First-principles data

Co (space group P63/mmc), in biaxial tension in (10-10), equal strains in the plane, free along its normal by GGA-PBEsol => magnetic moment per 2-atom cell at 0% biaxial strain 3.14 μB, magnetic moment per 2-atom cell at 0.8% biaxial strain 3.16 μB, magnetic moment per 2-atom cell at 2% biaxial strain 3.19 μB, magnetic moment per 2-atom cell at 4% biaxial strain 3.25 μB, magnetic moment per 2-atom cell at 6% biaxial strain 3.31 μB
Fe (space group Im-3m), in shear on (112) along [11-1], other stresses relaxed by GGA-PBEsol => total magnetization per 1-atom cell under 0% shear strain 2.1 μB, total magnetization per 1-atom cell under 1.4% shear strain 2.1 μB, total magnetization per 1-atom cell under 3.5% shear strain 2.1 μB, total magnetization per 1-atom cell under 7% shear strain 2.11 μB, total magnetization per 1-atom cell under 10.5% shear strain 2.13 μB, total magnetization per 1-atom cell under 14% shear strain 2.17 μB